First-principles data

| Crystal | Symmetry | System | Method | Remark | Result | experiment |
|---|---|---|---|---|---|---|
| GeS2 | Pc | - | vdW-DF3-opt2 | - | theoretical widest band gap in the vicinity of the Fermi level 2.329 eV; theoretical occupied-unoccupied gap 2.329 eV | GeS2 (phase not stated): band gap = 3.4 eV |
| hexagonal Mo2S2SeTe | P-6m2 | - | HSE03 | - | theoretical widest band gap in the vicinity of the Fermi level 0.470 eV; theoretical occupied-unoccupied gap 0.470 eV | - |
| ZnAl4O7 | C2/c | neutral O vacancy (site 2 of 4), 48-atom cell | M06-SX | - | theoretical widest band gap in the vicinity of the Fermi level 4.598 eV; theoretical occupied-unoccupied gap 4.598 eV | - |
| rock-salt SnSe | - | point defect C(Se), 1 in 27 | r2SCAN | doubtful: the k-points may have missed a band edge, or a crossing of bands | theoretical widest band gap in the vicinity of the Fermi level 0.235 eV | undoped SnSe (Pnma): band gap = 0.9 eV (indirect) |
| rhombohedral Ga4Al2PAs5 | R3 | point defect Bi(As) (site 2 of 3), 1 in 20 | r2SCAN | - | theoretical widest band gap in the vicinity of the Fermi level 1.207 eV; theoretical occupied-unoccupied gap 1.207 eV | - |
| rhombohedral Pb4SnSSe4 | R3m | point defect As(S), 1 in 4 | HSE06 | - | theoretical widest band gap in the vicinity of the Fermi level 0.257 eV; theoretical occupied-unoccupied gap 0.000 eV | - |
| tetragonal Zn2PBr | I-42d | - | DD-r2SCANH | - | theoretical widest band gap in the vicinity of the Fermi level 3.338 eV; theoretical occupied-unoccupied gap 3.338 eV | - |
| orthorhombic SrSnO3 | Pnma | - | HSE06 | - | theoretical widest band gap in the vicinity of the Fermi level 3.545 eV; theoretical occupied-unoccupied gap 3.545 eV | band gap = 3.93 eV |